Calculated properties

We ran SevenNet-l3i5 (machine-learned potential) on ordered PtGe0.5Sn0.5 (space group Pmmn, No. 59) and found that its shear modulus (Hill average) is 23.97 GPa, its Young's modulus (Hill average) is 67.53 GPa, its Poisson's ratio (Hill average) is 0.409, its longitudinal speed of sound in a polycrystal is 3.522 km/s, its transverse speed of sound in a polycrystal is 1.385 km/s and its elastic Debye temperature is 174.2 K. When Nb2Ni (space group P4/nmm, No. 129) is calculated with MACE-MPA-0 (machine-learned potential), the shear modulus (Hill average) is 65.45 GPa, the Young's modulus (Hill average) is 175.8 GPa, the elastic constant C11 is 258.9 GPa, the elastic constant C12 is 155.5 GPa, the elastic constant C13 is 133.0 GPa and the elastic constant C33 is 326.7 GPa. When AuCu4Zn4 (space group I4/mmm, No. 139) is calculated with SevenNet-l3i5 (machine-learned potential), the shear modulus (Hill average) is 16.76 GPa, the Young's modulus (Hill average) is 48.04 GPa, the elastic constant C11 is 149.0 GPa, the elastic constant C12 is 103.1 GPa, the elastic constant C13 is 107.1 GPa and the elastic constant C33 is 141.2 GPa. We ran PET-OMat-S (machine-learned potential) on MgCd3HgTe5 (space group Cm, No. 8) and found that its shear modulus (Hill average) is 12.57 GPa, its Young's modulus (Hill average) is 33.60 GPa, its Poisson's ratio (Hill average) is 0.336, its longitudinal speed of sound in a polycrystal is 3.036 km/s, its transverse speed of sound in a polycrystal is 1.509 km/s and its elastic Debye temperature is 152.6 K. We ran PET-OMAD-S (machine-learned potential) on BaPt2AsSb (space group P21/m, No. 11) and found that its shear modulus (Hill average) is 22.46 GPa, its Young's modulus (Hill average) is 62.44 GPa, its Poisson's ratio (Hill average) is 0.390, its longitudinal speed of sound in a polycrystal is 3.390 km/s, its transverse speed of sound in a polycrystal is 1.440 km/s and its elastic Debye temperature is 172.4 K. When Cu3Ru3NbIr (space group P3m1) is calculated with PET-OMat-S (machine-learned potential), the shear modulus (Hill average) is 80.52 GPa, the Young's modulus (Hill average) is 213.4 GPa, the highest zone-centre vibration of the computed cell is 249.4 cm⁻¹, the energy of mixing from Cu3Ru3Ir2 and Cu3Ru3Nb2 in the P-3m1 structure is 8.504 meV/atom, the Poisson's ratio (Hill average) is 0.325 and the longitudinal speed of sound in a polycrystal is 5.170 km/s. We ran PET-OMAD-S (machine-learned potential) on SrAuSbSe3 (space group P21/m, No. 11) and found that its shear modulus (Hill average) is 19.04 GPa, its Young's modulus (Hill average) is 49.99 GPa, its Poisson's ratio (Hill average) is 0.313, its longitudinal speed of sound in a polycrystal is 3.127 km/s, its transverse speed of sound in a polycrystal is 1.632 km/s and its elastic Debye temperature is 186.2 K. We ran DFT (PBEsol) on Ga4AlPSb4 (space group Imm2, No. 44) and found that its shear modulus (Hill average) is 33.25 GPa, its Young's modulus (Hill average) is 83.55 GPa, its Poisson's ratio (Hill average) is 0.256, its Vickers hardness (empirical estimate) is 5.021 GPa, its longitudinal speed of sound in a polycrystal is 4.455 km/s and its transverse speed of sound in a polycrystal is 2.550 km/s. When Hf6Zn4InPb (space group I4/mmm, No. 139) is calculated with MACE-MPA-0 (machine-learned potential), the shear modulus (Hill average) is 36.37 GPa, the Young's modulus (Hill average) is 97.62 GPa, the highest zone-centre vibration of the computed cell is 177.4 cm⁻¹, the energy of mixing from Hf3Zn2In and Hf3Zn2Pb in the P4/mmm structure is 4.181 meV/atom, the Poisson's ratio (Hill average) is 0.342 and the longitudinal speed of sound in a polycrystal is 3.598 km/s. We ran SevenNet-0 (machine-learned potential) on CoPdNi4 (space group Cmmm) and found that its shear modulus (Hill average) is 65.95 GPa, its Young's modulus (Hill average) is 180.9 GPa, its Poisson's ratio (Hill average) is 0.371, its longitudinal speed of sound in a polycrystal is 5.822 km/s, its transverse speed of sound in a polycrystal is 2.635 km/s and its elastic Debye temperature is 390.1 K. We ran PET-MAD-S 1.6 (machine-learned potential) on SrMgZnGe2 (space group I-4m2, No. 119) and found that its shear modulus (Hill average) is 36.09 GPa, its Young's modulus (Hill average) is 88.24 GPa, its elastic constant C11 is 107.3 GPa, its elastic constant C12 is 17.37 GPa, its elastic constant C13 is 30.77 GPa and its elastic constant C33 is 104.6 GPa. We ran PET-OMAD-S (machine-learned potential) on HfTa5Ag2 (space group P-4m2, No. 115) and found that its shear modulus (Hill average) is 55.77 GPa, its Young's modulus (Hill average) is 150.7 GPa, its highest zone-centre vibration of the computed cell is 220.5 cm⁻¹, its energy of mixing from Ta3Ag and Hf3Ag in the Pm-3n structure is 12.57 meV/atom, its Poisson's ratio (Hill average) is 0.351 and its longitudinal speed of sound in a polycrystal is 3.993 km/s. When Ti5TaCo6 (space group Cmmm, No. 65) is calculated with MACE-MPA-0 (machine-learned potential), the shear modulus (Hill average) is 30.07 GPa, the Young's modulus (Hill average) is 85.07 GPa, the Poisson's ratio (Hill average) is 0.414, the longitudinal speed of sound in a polycrystal is 5.084 km/s, the transverse speed of sound in a polycrystal is 1.944 km/s and the elastic Debye temperature is 276.0 K. We ran DFT (PBEsol) on Cs2TlVSe4 (space group I-42m, No. 121) and found that its shear modulus (Hill average) is 4.36 GPa, its Young's modulus (Hill average) is 12.07 GPa, its elastic constant C11 is 37.03 GPa, its elastic constant C12 is 5.79 GPa and its elastic constant C13 is 4.23 GPa. When Ta4Nb5W (space group Amm2) is calculated with PET-MAD-S 1.6 (machine-learned potential), the shear modulus (Hill average) is 29.37 GPa, the Young's modulus (Hill average) is 81.76 GPa, the highest zone-centre vibration of the computed cell is 177.8 cm⁻¹, the energy of mixing from Ta2W3 and Ta2Nb3 in the I4/mmm structure is 1.775 meV/atom, the Poisson's ratio (Hill average) is 0.392 and the longitudinal speed of sound in a polycrystal is 3.607 km/s. We ran MACE-MPA-0 (machine-learned potential) on ordered In0.25Ga0.75Se (space group Pm-3m, No. 221) and found that its shear modulus (Hill average) is 25.55 GPa, its Young's modulus (Hill average) is 66.28 GPa, its highest zone-centre vibration of the computed cell is 151.8 cm⁻¹, its energy of mixing from InSe and GaSe in the Fm-3m structure is 8.646 meV/atom and its Poisson's ratio (Hill average) is 0.297.